Computed values

Within HSE06, Fe1 Mg2 O6 Te1 (space group P1, No. 1) is found to have a theoretical band gap of 2.02 eV.
Within r2SCAN, the 99Ru Mössbauer spectrum of O4 Pt1 Ru1 (space group Cmmm, No. 65) is found to have a Ru isomer shift relative to Ru metal of -0.25 mm/s, a Ru quadrupole coupling constant of 1.12 mm/s, a principal component of the electric field gradient at the ruthenium site of 14.5 ×10²¹ V/m² and a ruthenium electric field gradient (EFG) asymmetry parameter of 0.15.
melanothallite (Cu2OCl2) was studied in r2SCAN, where its dE_g/dP equals 27.0 meV/GPa, its theoretical volume deformation potential of the band gap aV equals -0.83 eV, its theoretical volume deformation potential of the minimum direct band gap equals -1.01 eV, its d ln M/d ln V equals 0.09 and its bulk modulus −V(∂P/∂V) equals 30.6 GPa.
Ca4 Ga1 Ir1 (space group C2/c, No. 15) was studied in r2SCAN, where its principal component of the electric field gradient at the gallium site equals 6.10 ×10²¹ V/m², its gallium electric field gradient (EFG) asymmetry parameter equals 0.81, its absolute value of the nuclear quadrupole coupling constant of gallium equals 25.2 MHz and its highest nuclear quadrupole resonance frequency of gallium equals 13.9 MHz.
Ag2 I4 K1 Tl1 (space group I222, No. 23) was studied in r2SCAN+rVV10 shifted to the HSE06 gap, where its n(0) equals 2.19, its ion-clamped dielectric constant equals 4.81, its n at 589 nm equals 2.33, its long-wavelength birefringence equals 0.157, its Δn(589 nm) equals 0.180 and its V-number equals 11.
Fe2NiRuP2 (space group Pmc21) was studied in r2SCAN, where its principal component of the electric field gradient at the nickel site equals 1.73 ×10²¹ V/m², its nickel electric field gradient (EFG) asymmetry parameter equals 0.46, its absolute value of the nuclear quadrupole coupling constant of nickel equals 6.77 MHz, its highest nuclear quadrupole resonance frequency of nickel equals 3.50 MHz, its principal component of the electric field gradient at the ruthenium site equals 2.32 ×10²¹ V/m² and its ruthenium electric field gradient (EFG) asymmetry parameter equals 0.73.
Within r2SCAN, B4 Cr3 Ta2 (space group P2_1/c, No. 14) is found to have a plasma energy of 3.15 eV, a √⟨v_F²⟩ of 2.83 ×10⁵ m/s, a λ × ρ0 of 14.9 ×10⁻¹⁶ Ω m², a ħω_p,min of 2.91 eV, a maximum plasma frequency of 3.41 eV and a product of resistivity and electron mean free path along the most favourable axis of 13.0 ×10⁻¹⁶ Ω m².
Within r2SCAN, B4 Cu1 O10 Y2 (space group P2_1/c, No. 14) is found to have a compression modulus of 201 GPa.
Within r2SCAN, Mo1 Pt2 V1 (space group Cmmm, No. 65) is found to have a largest local spin moment inside an integration sphere of 1.29 μ_B.
Mg1 O10 P2 V2 (space group C2, No. 5) was studied in r2SCAN+U, where its average electron effective mass equals 7.30 mₑ.
Within r2SCAN+rVV10 shifted to the HSE06 gap, Ac1 K1 S2 (space group R-3m, No. 166) is found to have a n(0) of 2.07, an ion-clamped dielectric constant of 4.28, a n at 589 nm of 2.15, a long-wavelength birefringence of 0.094, a Δn(589 nm) of 0.112 and a V-number of 18.
Within r2SCAN, Hf6 Pd1 Sn2 (space group P-62m, No. 189) is found to have a Sn 5p electron count per atom (filled states) of 3.0 and a tin 5p band centre (filled states only, Fermi level at zero) of -3.08 eV.